r2SCAN+rVV10 run on cubic CoS2(100)/rhombohedral NaInS2(10-14) (remark: this method failed a lab check: work of separation) finished: work of separation W_sep = 0.642 J m⁻²
r2SCAN+rVV10 run on Fm-3m MgO(100) on F-43m GaSb(110) finished: work of separation W_sep = 0.274 J m⁻², shortest interatomic distance across the interface = 3.25 Å, interface dipole = -0.278 eV
r2SCAN+rVV10 run on cubic Al(111)/orthorhombic Ru2Si(010), fit 2 finished: work of separation W_sep = 3.94 J m⁻², shortest interatomic distance across the interface = 2.41 Å, ΔΦ (Al relative to Ru2Si) = -0.745 eV
r2SCAN+rVV10 run on Fm-3m RbH(100) on C2/m Ga2O3(100) finished: work of separation W_sep = 0.730 J m⁻², shortest interatomic distance across the interface = 1.71 Å, interface dipole = -2.53 eV
r2SCAN+rVV10 run on tetragonal Nb3B2(100)/cubic YPd3(100) finished: work of separation W_sep = 4.17 J m⁻², shortest interatomic distance across the interface = 2.16 Å, ΔΦ (Nb3B2 relative to YPd3) = -0.766 eV
r2SCAN+rVV10 run on Ir(001)/La2SiO5(−101) (remark: this method failed a lab check: a work of adhesion's change between two substrates) finished: work of separation W_sep = 1.38 J m⁻², work of adhesion Wad (at most 2γ_metal) = 1.38 J m⁻², wetting angle θ = 128 °
r2SCAN+rVV10 run on Fm-3m AgBr(100) on P42/mnm TiO2(100) finished: work of separation W_sep = 0.328 J m⁻², shortest interatomic distance across the interface = 2.62 Å, interface dipole = 0.000574 eV
r2SCAN+rVV10 run on cubic TaN(100)/tetragonal RbAlF4(100), fit 2 (remark: this method failed a lab check: work of separation) finished: work of separation W_sep = 0.613 J m⁻²
r2SCAN+rVV10 run on R-3c AlF3(11-20) on I-42d CdSnAs2(110) finished: work of separation W_sep = 0.508 J m⁻², shortest interatomic distance across the interface = 2.13 Å, interface dipole = 2.03 eV
r2SCAN+rVV10 run on orthorhombic BaCu2Se2(101)/hexagonal CaIn2P2(0001), fit 2 finished: work of separation W_sep = 1.39 J m⁻², shortest interatomic distance across the interface = 2.54 Å
r2SCAN+rVV10 run on hexagonal MnAs(10-10)/hexagonal CaP(10-10) (remark: this method failed a lab check: work of separation) finished: work of separation W_sep = 1.30 J m⁻²
r2SCAN+rVV10 run on orthorhombic NbB(001)/hexagonal Al5C3N(0001) (remark: this method failed a lab check: work of separation) finished: work of separation W_sep = 2.03 J m⁻²
r2SCAN+rVV10 run on orthorhombic RbO(011)/tetragonal CuGaS2(110) finished: work of separation W_sep = 0.273 J m⁻², shortest interatomic distance across the interface = 3.25 Å, interface dipole = -2.10 eV
r2SCAN+rVV10 run on monoclinic NbSb2(001)/cubic LuN(100) (remark: this method failed a lab check: work of separation) finished: work of separation W_sep = 1.81 J m⁻²
r2SCAN+rVV10 run on cubic Au(111)/hexagonal Sc5Si3(0001) finished: work of separation W_sep = 3.63 J m⁻², shortest interatomic distance across the interface = 2.46 Å, ΔΦ (Au relative to Sc5Si3) = 2.72 eV
r2SCAN+rVV10 run on orthorhombic BaGeO3(001)/hexagonal BN(0001) finished: work of separation W_sep = 0.387 J m⁻², shortest interatomic distance across the interface = 1.57 Å, interface dipole = -0.859 eV
r2SCAN+rVV10 run on tetragonal SnO2(100)/orthorhombic SrIn2O4(001) finished: work of separation W_sep = 1.72 J m⁻², shortest interatomic distance across the interface = 2.02 Å, interface dipole = 1.13 eV
r2SCAN+rVV10 run on hexagonal Mg(0001)/tetragonal NbP(103) finished: work of separation W_sep = 1.72 J m⁻², shortest interatomic distance across the interface = 2.45 Å, ΔΦ (Mg relative to NbP) = -1.15 eV
r2SCAN+rVV10 run on P6/mmm ThNi2(10-10) on F-43m CdTe(110) (remark: this method failed a lab check: work of separation) finished: work of separation W_sep = 2.03 J m⁻²
r2SCAN+rVV10 run on cubic CoSi(110)/cubic BN(110) (remark: this method failed a lab check: work of separation) finished: work of separation W_sep = 1.68 J m⁻²
r2SCAN+rVV10 run on cubic LaZn(100)/orthorhombic TiSi(110), fit 2 finished: work of separation W_sep = 2.48 J m⁻², shortest interatomic distance across the interface = 2.36 Å, ΔΦ (LaZn relative to TiSi) = -0.316 eV
r2SCAN+rVV10 run on cubic SrPd2(100)/hexagonal Zr5Ge3(10-10), fit 2 finished: work of separation W_sep = 2.81 J m⁻², shortest interatomic distance across the interface = 2.49 Å, ΔΦ (SrPd2 relative to Zr5Ge3) = 0.267 eV
r2SCAN+rVV10 run on Fm-3m SrS(100) on I4/mmm K2UO4(001) finished: work of separation W_sep = 0.759 J m⁻², shortest interatomic distance across the interface = 2.75 Å, interface dipole = 1.85 eV
r2SCAN+rVV10 run on Fm-3m Ag(111) on P63/mmc Hf3Al3C5(0001) finished: work of separation W_sep = 2.59 J m⁻², shortest interatomic distance across the interface = 2.53 Å, ΔΦ (Ag relative to Hf3Al3C5) = 1.26 eV